{"formula": "Ir3Fe", "sg": "P63/mmc", "xc": "r²SCAN", "remark": "not the ground state", "magnetic moment per atom [μ_B/atom]": 0.83}
{"formula": "Fe3Ni4Si", "sg": "I4/mmm", "xc": "r²SCAN", "E_form [eV/atom]": -0.20}